Simulation summary

With HSE06, we obtain for monoclinic NaAgGa2S2Te2 (C2) a B0 of 35 GPa.

Calculations on cubic CuAgZnIn (F-43m) with PBEsol+SOC (remark: doubtful) yield a mean Fermi speed of 14.54 10⁵ m/s.